DFT results

At the LDA+U level, NbVF6 in Fm-3m (remark: not the ground state) shows a net magnetization of 0.2 μB per atom.
At the PBEsol level, SnPd$_{2}$U$_{2}$ in P4/mbm, no. 127 shows a net magnetization of 0.9 μB per atom.
At the r²SCAN level, Fe$_{3}$CrV$_{8}$ in C2/m, no. 12 (remark: doubtful) shows a net magnetization of 0.1 μB per atom.
According to HSE06, manganese selenate in Cmcm, no. 63 has a net magnetization of 0.8 μB per atom.
At the HSE06 level, Au$_{3}$Cu$_{5}$Co$_{2}$Fe$_{2}$ in Cm, no. 8 (-1.5% biaxial strain in the (001) plane) shows a net magnetization of 0.9 μB per atom.
According to r²SCAN, Co$_{2}$W in C2/m, no. 12 (on the lattice of TaCo2) (remark: doubtful: it relaxed to a cell whose proportions differ from the given one's by over 8%) has a net magnetization of 0.8 μB per atom.
According to LDA, AlVIr$_{2}$ in Fm$\bar{3}$m, no. 225 (on the lattice of Mn2VAl) has a net magnetization of 0.3 μB per atom.
According to PBEsol+SOC, Co$_{2}$Pt in Fd$\bar{3}$m, no. 227 has a net magnetization of 1.3 μB per atom.
At the PBE0-1/3 level, MnCu$_{4}$Si$_{2}$S$_{7}$ in C2, no. 5 shows a net magnetization of 0.4 μB per atom.
At the r2SCAN+D3(BJ)-ATM level, Cu$_{2}$AgScF$_{8}$ in I$\bar{4}$, no. 82 (+1.2% biaxial strain in the (001) plane) shows a net magnetization of 0.2 μB per atom.
According to WC, Ni$_{3}$Pt$_{4}$Cu in I4/mmm, no. 139 has a net magnetization of 0.4 μB per atom.
According to PBEsol+U+SOC, Ru$_{2}$USi$_{2}$ in I4/mmm, no. 139 (remark: not the ground state) has a net magnetization of 0.2 μB per atom.
According to r²SCAN, Co$_{10}$TiNb in P312, no. 149 (at 1.5 GPa) (remark: doubtful) has a net magnetization of 1.1 μB per atom.
At the r²SCAN level, Heusler SnCo$_{2}$Zr in Fm$\bar{3}$m, no. 225 shows a net magnetization of 0.5 μB per atom. Experiment gives it a saturation moment per atom of 0.378 μB (at 4.2 or 5 K).
At the BLYP level, PtNi4 in I4/m (+0.8% biaxial strain in the (001) plane) shows a net magnetization of 0.6 μB per atom.
At the PBEsol level, CuIrBa$_{2}$O$_{6}$ in I4/m, no. 87 (remark: doubtful: a missing or small moment may come from starting with too little spin, or none) shows a net magnetization of 0.0 μB per atom.